Simulation summary

Ta₂VB₄ (space group #71) / PET-OMAD-S (machine-learned potential) / Voigt–Reuss–Hill shear modulus 201.2 GPa / E_VRH 482.5 GPa / Poisson's ratio (Voigt–Reuss–Hill average) 0.199 / aggregate compressional wave velocity V_P 6.935 km s⁻¹ / speed of sound (shear waves, polycrystal) 4.250 km s⁻¹ / Debye temperature (elastic) 654.6 K